InScAlAs₃ [#44] / GGA-PBEsol / hole mass (harmonic mean over directions): 0.613 m_e
MoSeTe, sheet / GGA-PBE / hole mass (harmonic mean over directions): 0.662 m_e
BiAlO3 [R3m], +3% biaxial strain in the (0001) plane / mBJ / hole mass (harmonic mean over directions): 1.545 m_e
MgSn₅O₆ [#99] / revPBE+D3 / hole mass (harmonic mean over directions): 1.279 m_e
InGa3B2N6 [P3m1] / GGA-PBEsol / hole mass (harmonic mean over directions): 0.749 m_e
Zn₄SSe₂Te [#25], +2% strain along [100], no Poisson relaxation / GGA-PBE / hole mass (harmonic mean over directions): 0.244 m_e
Li₄Br₃Cl [#221], +1.12% shear deformation between [001] and [110] / GGA-PBE (remark: doubtful) / hole mass (harmonic mean over directions): 1.011 m_e
Tl₆SiGeF₁₄ [#65], at 3 gigapascals / revPBE / hole mass (harmonic mean over directions): 1.129 m_e
cubic LaAlO₃ [#221], ε_biax = +1.6% in the (001) plane / PW91 (remark: doubtful) / hole mass (harmonic mean over directions): 0.928 m_e
ScInN₂ [#8] / GGA-PBE (remark: doubtful) / hole mass (harmonic mean over directions): 0.623 m_e
4H-SiC, ε_biax = -1.6% in the (11-20) plane / GGA-PBE / hole mass (harmonic mean over directions): 0.599 m_e; vs experiment: unstrained SiC (4H, P63mc): hole mass = 1 m_e (density-of-states)
TiSn₃S₃Se₅ [#156], (0001) biaxial strain, ε_∥ = +1%, ε_⊥ = 0 / vdW-DF-cx (remark: doubtful: the gap is so narrow that the bands may be inverted) / hole mass (harmonic mean over directions): 0.776 m_e
Sr₂BiTaO₆ [#25] / GGA-PBEsol (remark: doubtful) / hole mass (harmonic mean over directions): 1.107 m_e
Cd₂SeS [#31], (001) biaxial strain, ε_∥ = +1.5%, ε_⊥ = 0 / r²SCAN (remark: doubtful) / hole mass (harmonic mean over directions): 0.305 m_e
B2NP [Amm2], at 1 GPa / rVV10 (remark: doubtful) / hole mass (harmonic mean over directions): 0.489 m_e
Cs₂PbSnCl₆ [#123] / GGA-PBEsol / hole mass (harmonic mean over directions): 0.116 m_e